DFT results

Within DFT-r2SCAN, a (111)-oriented surface of orthorhombic YNiSi2 in Cmcm (nonmagnetic calculation) is found to have a WF of 4.2 eV.

Within DFT-r2SCAN, a (110)-oriented surface of cubic TiOsIrAl in F-43m is found to have a WF of 4.7 eV.